{"formula": "CuPd (B2) with Pd richness of 1", "xc": "PBE surface energies in the Wulff construction", "percentage of {100} facets [%]": 8.92, "fractional area of the dominant facet family [%]": 66.4}
{"formula": "TiW (B2) with W richness of 0.3", "xc": "VASP (PBEsol)", "percentage of {100} facets [%]": 84.1, "mean work function [eV]": 3.52, "average of the surface stress [N/m]": 0.752}
{"formula": "AuCu (B2) with Cu richness of 0", "xc": "VASP (PBEsol)", "percentage of {100} facets [%]": 11.8, "fractional area of the dominant facet family [%]": 87.5, "work-function variation [meV]": 22, "average of the surface stress [N/m]": -1.60}